SiSn (Sn fraction 0.09375)/SiGe (Ge fraction 0.59375) heterojunction grown on Si0.25Ge0.75(001) by HSE06 + SOC → electron barrier from the first layer into the second 0.336 eV, hole barrier from the first layer into the second -0.183 eV, calculated second layer's gap 0.860 eV
P-3m1 SrMg2As2(10-11) on P-3m1 SrZn2As2(10-11) by r²SCAN+rVV10 with HSE06 band edges → valence offset (film less substrate) -0.586 eV, conduction offset (film less substrate) 0.185 eV